First-principles data

YNiIn in P-62m, (10-10) surface, 12.7 Å film
functional: EV93
electronic density of states near the Fermi level (within about 0.2 eV): 0.865 states/eV per atom

Cu₄Ni₂Ca in I4/mmm, tetragonal
functional: r2SCAN+rVV10
electronic density of states near the Fermi level (within about 0.2 eV): 0.536 states/eV per atom

PbYb in P4/mmm, tetragonal, (110)-oriented surface, thickness t = 12.5 Å
functional: MVS
remark: doubtful
electronic density of states near the Fermi level (within about 0.2 eV): 0.406 states/eV per atom

Ti₅CN₄ in I4/mmm, tetragonal, (001)-oriented surface, thickness t = 10.6 Å
functional: r2SCAN+rVV10
electronic density of states near the Fermi level (within about 0.2 eV): 0.509 states/eV per atom

HfW2RuO8 in Cmm2, (010) surface, 6.9 Å film
functional: r2SCAN+rVV10
electronic density of states near the Fermi level (within about 0.2 eV): 0.497 states/eV per atom

LaCo2Zn5 in Immm, (010) surface, 10.8 Å film
functional: LDA
electronic density of states near the Fermi level (within about 0.2 eV): 0.568 states/eV per atom

L12 AuCu3 in Pm-3m, (311) surface, 4.5 Å film
functional: LDA
electronic density of states near the Fermi level (within about 0.2 eV): 0.327 states/eV per atom

Co2GaGe2 in P-3m1
functional: WC
electronic density of states near the Fermi level (within about 0.2 eV): 0.340 states/eV per atom

La₅NS₄ in R-3m, rhombohedral, (010)-oriented surface, thickness t = 7.9 Å
functional: r2SCAN
electronic density of states near the Fermi level (within about 0.2 eV): 0.634 states/eV per atom

Y₃Ge₂Si₂ in C2/m, monoclinic
functional: r2SCAN+SOC
electronic density of states near the Fermi level (within about 0.2 eV): 0.418 states/eV per atom

LaScSe2, (11-20) film, about 12 Å thick (on the ordered crystal's own axes)
functional: PBEsol
electronic density of states near the Fermi level (within about 0.2 eV): 0.552 states/eV per atom

V₂SnPtSe₈ in C2/m, monoclinic, ultrathin sheet, 1-layer slab
functional: LDA
electronic density of states near the Fermi level (within about 0.2 eV): 0.604 states/eV per atom
spin polarization ratio near the Fermi energy: 79.37 %
maximum site-projected spin moment: 1.278 μB